Computed values

Formula, Symmetry, Case, Method, Result
trigonal Hf2MoC3, P3m1, -, r2SCAN, formation energy per atom -0.19 eV/atom
orthorhombic Cu2Pd3Ge, Cmmm, under uniaxial strain of -1% in the [010] direction, PET-MAD-S 1.6 (machine-learned potential), cell volume per atom 13.6 Å³ per atom